Computed values

KBrCl2 in R-3m (shear strain of +3% between the [1-100] and [0001] directions) was studied in vdW-DF2, where its E_strained − E_unstrained equals -0.088 meV per atom and its shear stress τ equals -0.034 GPa.
CaBa4Se3S2 in Cm was studied in DFT-PBEsol (remark: doubtful), where its average electron effective mass equals 0.42 m₀.